Calculated properties

## an O vacancy with 2 N in place of 2 O beside it near the interface of monoclinic HfO2(001) on amorphous SiO2, 0.7 Å into the monoclinic HfO2 from interface 1
DFT-HSE06 results
remark: one site in one model; a nearby site is lower; a lower state of another sort isn't counted; this method missed its lab check
ε(+2/0) − E_VBM (monoclinic HfO2): 2.16 eV